compound & space group & system & method & remark & formation energy [eV] \\
\hline
half-Heusler TiNiSb & - & neutral vacancy on the Ni sublattice (VNi), nickel chemical potential at its upper limit & r²SCAN & - & 0.53 \\
Zr2Se & Pnnm & neutral Zr vacancy, site 4g at 0.3 0.7 0, Zr-rich & r²SCAN & - & 1.40 \\
SrBiCuSe₃ & No. 11 & neutral vacancy on the Cu sublattice (VCu), copper chemical potential at its upper limit & r2SCAN+rVV10 & - & 0.14 \\
Gd₂ReO₅ & No. 85 & neutral vacancy on the Re sublattice (VRe), 2c site (0.25, 0.25, 0.54), under Re-rich conditions & r²SCAN & - & 4.60 \\
chalcopyrite Ga₂AsP & - & neutral vacancy on the P sublattice (VP), phosphorus chemical potential at its upper limit & r²SCAN & - & 3.86 \\
Fe₆GaSi & No. 123 & neutral vacancy on the Si sublattice (VSi), silicon chemical potential at its upper limit & r²SCAN & ends as Fe on Si's site beside a vacancy of Fe & 2.00 \\
GeAs4Se8 & F-43m & neutral Ge vacancy, Ge-rich & r2SCAN+rVV10 & - & 1.67 \\
CaPdF₄ & No. 140 & neutral vacancy on the Ca sublattice (VCa), calcium chemical potential at its upper limit & r²SCAN & - & 10.18 \\
Sr2CoTeO6 & P21/c & neutral Te vacancy, Te-rich & r2SCAN+U & - & 9.36 \\
GaAl₃Sb₄ & No. 215 & neutral vacancy on the Al sublattice (VAl), aluminum chemical potential at its upper limit & r2SCAN+rVV10 & - & 2.98 \\
Bi₂Mg₄O₉ & No. 165 & neutral vacancy on the Bi sublattice (VBi), bismuth chemical potential at its upper limit & r²SCAN & - & 7.68 \\
Ba₂MgB₆O₁₂ & No. 148 & neutral vacancy on the Ba sublattice (VBa), barium chemical potential at its upper limit & r²SCAN & - & 11.65 \\